First-principles data

DFT-LDA predicts that a (11-20)-cut slab of SrPbCl4 (about 8 Å thick ({110} on the underlying cubic axes), with Hg for the outermost Pb) has an ionisation energy of 6.5 eV.
vdW-DF-cx gives the hexagonal ZrTiN2(11-20) surface (space group P-6m2, No. 187) (9.1 Å film) a density of states N(E) averaged over approximately E_F ± 0.2 eV of 0.528 states/eV per atom.
CHGNet 0.3.0 (machine-learned potential) gives rhombohedral BaCaF4 (space group R-3m, No. 166) an atomic volume of 17 Å3/atom.
HSE06@PBE gives the trigonal LaYO3(11-20) surface (space group P3m1, No. 156) (7.6 Å film) an ionisation energy of 5.3 eV.